{"formula": "amorphous HfO2 film surface with an areal OH density of 6.7/nm²", "case": "reaction SiH3(nBu) → SiH2(nBu)* + H* (with one of the surface's OH pulled off it and onto the Si in the product's settled form, so that the unit has no bond to the surface; SiH3(nBu) = butylsilane), 1.19 nm² supercell, gas pressure 10 Pa", "xc": "transition-state theory on rev-vdW-DF2//r2SCAN+rVV10", "remark": "this method missed its lab check on sticking probabilities; a product has no bond to the surface, and might desorb; one patch of a glass that a learned potential made; the product can fall back, so it assumes a further step that takes 1 s; with estimated vibrations", "log10 of net reaction events per site per second at 150 °C, disregarding competing reactions": -13.7, "log10 of net reaction events per site per second at 250 °C, disregarding competing reactions": -14.0, "log10 of net reaction events per site per second at 350 °C, disregarding competing reactions": -14.2, "log10 of net reaction events per site per second at 450 °C, disregarding competing reactions": -14.3}